Simulation summary

Task: estimate the HSE06 on r2SCAN+rVV10 geometries result for hexagonal WSe2 (2H, P63/mmc) with 12.5% Nb occupancy of the W site (2.0×10²¹ Nb atoms/cm³) (bulk layered structure, periodically repeated neutral impurities, r2SCAN+rVV10 lattice of the pure host, spin-orbit coupling not included) (remark: not checked against measurements).
Answer: EF depth below EV (undoped host in the RBA, same hole density p) 0.462 eV and density of states at EF with the host bands unperturbed and EF shifted to give the same hole concentration 1.1e+22 per eV per cm³

Task: estimate the TASK on r2SCAN+rVV10 geometries result for 2H-phase WS2 (P63/mmc) with 1% P-for-S substitution (dopant concentration 3.7×10²⁰ cm⁻³) (bulk layered structure, periodically repeated neutral impurities, r2SCAN+rVV10 lattice of the pure host, spin-orbit coupling not included) (remark: not checked against measurements).
Answer: EV − EF (undoped host with the same number of holes in jellium) 0.279 eV

Task: estimate the LAK on r2SCAN geometries result for germanium (space group Fd-3m) substitutionally doped with aluminum to 6.8×10²⁰ atoms/cm³ (1.56 atomic percent) (neutral dopants on a regular lattice, r2SCAN cell of the dopant-free crystal, SOC off, L valley used for the CBM) (remark: not checked against measurements).
Answer: EF depth below EV (undoped host in the RBA, same hole density p) 0.322 eV and density of states at EF with the host bands unperturbed and EF shifted to give the same hole concentration 3.5e+21 per eV per cm³

Task: estimate the TASK on r2SCAN+rVV10 geometries result for 2H-phase WSe2 (P63/mmc) with 4.17% Nb-for-W substitution (dopant concentration 6.7×10²⁰ cm⁻³) (bulk layered structure, periodically repeated neutral impurities, r2SCAN+rVV10 lattice of the pure host, spin-orbit coupling not included) (remark: not checked against measurements).
Answer: EF depth below EV (undoped host in the RBA, same hole density p) 0.300 eV and density of states at EF with the host bands unperturbed and EF shifted to give the same hole concentration 5.4e+21 per eV per cm³

Q: What does LAK on r2SCAN geometries give for Al-doped SiGe (F-43m, 7.3×10²⁰ cm⁻³, 3.12% of Ge sites substituted) (chemically ordered alloy, periodic neutral impurities, r2SCAN lattice of the undoped host, spin-orbit coupling neglected) (remark: not checked against measurements)?
A: The depth of the Fermi level below the VBM is 0.276 eV and the depth of the Fermi level below the CBM is 1.337 eV.

Task: estimate the TASK on r2SCAN geometries result for the 3C polytype of SiC (F-43m) with aluminum substituting for 6.25% of the silicon at a dopant density of 3.0×10²¹ cm⁻³ (regularly spaced neutral dopants, constrained to the pristine r2SCAN cell, no SO coupling) (remark: not checked against measurements).
Answer: depth of the Fermi level below the VBM 0.224 eV and depth of the Fermi level below the CBM 2.220 eV

Q: What does LAK on r2SCAN geometries give for germanium (space group Fd-3m) substitutionally doped with boron to 8.1×10²⁰ atoms/cm³ (1.85 atomic percent) (neutral dopants on a regular lattice, r2SCAN cell of the dopant-free crystal, SOC off, L valley used for the CBM) (remark: not checked against measurements)?
A: The depth of the Fermi level below the VBM is 0.351 eV and the depth of the Fermi level below the CBM is 1.067 eV.

Q: What does r²SCAN give for silicon (space group Fd-3m) substitutionally doped with gallium to 3.9×10²⁰ atoms/cm³ (0.781 atomic percent) (regularly spaced neutral dopants, constrained to the pristine r2SCAN cell, no SO coupling) (remark: not checked against measurements)?
A: The EV − EF (undoped host with the same number of holes in jellium) is 0.164 eV.

Q: What does r²SCAN give for substitutional Ge_(1−x)B_x (Fd-3m, x = 3.12%, [B] = 1.4×10²¹ cm⁻³) (neutral dopants on a regular lattice, r2SCAN cell of the dopant-free crystal, SOC off, L valley used for the CBM) (remark: not checked against measurements)?
A: The depth of the Fermi level below the VBM is 0.483 eV and the depth of the Fermi level below the CBM is 0.875 eV.

Q: What does TASK on r2SCAN geometries give for 4H-SiC (space group P6₃mc) with 1.56% of the Si atoms replaced by B (7.6×10²⁰ cm⁻³) (periodic supercell, dopant charge state q = 0, h site next to 4 C, undoped r2SCAN cell parameters, site point group 3m, SOC not included) (remark: not checked against measurements; another form is close in energy, and other methods may prefer it)?
A: The EV − EF (undoped host with the same number of holes in jellium) is 0.138 eV.

Q: What does LAK on r2SCAN geometries give for 4H-SiC (space group P6₃mc) with 1.56% of the Si atoms replaced by Ga (7.6×10²⁰ cm⁻³) (periodic supercell, dopant charge state q = 0, h site next to 4 C, undoped r2SCAN cell parameters, site point group 3m, SOC not included) (remark: not checked against measurements; another form is close in energy, and other methods may prefer it)?
A: The EV − EF (undoped host with the same number of holes in jellium) is 0.137 eV.

Q: What does TASK on r2SCAN geometries give for Zn-doped InAs (F-43m, 2.8×10²⁰ cm⁻³, 1.56% of In sites substituted) (periodically repeated neutral impurity, at the pure host's r2SCAN+rVV10 lattice constants, SOC not included) (remark: not checked against measurements)?
A: The EV − EF (undoped host with the same number of holes in jellium) is 0.119 eV.